Computed values

When Na11BiSn4O16 (P2) is calculated with r2SCAN+rVV10, the cell volume per atom is 12.1 Å3/atom. When NbGe6 (I222) is calculated with r²SCAN, the formation energy per atom is 0.01 eV per atom.